Computed values

Formula & Case & Functional & Remark & out-of-plane IR intensity per cell [km/mol] \\
\hline
amorphous SiO2 with 4.1 OH per nm² & band of the O-H stretch of hydrogen-bonded OH bonded to Si (the 3rd highest in wavenumber of 3 such; one mode per cell) at the reacting site after the step O-H* + Hf(NEtMe)4 → O-Hf(NEtMe)3* + HNEtMe, 1.5 nm² cell & rev-vdW-DF2 & not checked against measurements; one small patch, and a learned potential made the glass; the product may have lower forms & 400 \\
otherwise H-covered Si(001)-2×1 & band of the Ge-H stretch of GeH bonded to Ge and two Si (one mode per cell) at the reacting site after the step GeH4(g) → GeH3* + H* (at the two atoms of one dimer (bare Ge and bare Ge)), 2.4 nm² cell & GGA-PBEsol & not checked against measurements; the product may have lower forms & 17 \\
β-Si3N4(0001) functionalized with NH2 at 6.0/nm² and NH at 6.0/nm² & band of the Si-N stretch of NH2 bonded to Hf and Si (mixed with the motion of the slab's own bonds; one mode per cell) at the reacting site after the step N-H* + Hf(NMe2)4 → N-Hf(NMe2)3* + HNMe2, computational cell 1.5 nm² in area & r2SCAN+rVV10 & not checked against measurements; the product may have lower forms & 59 \\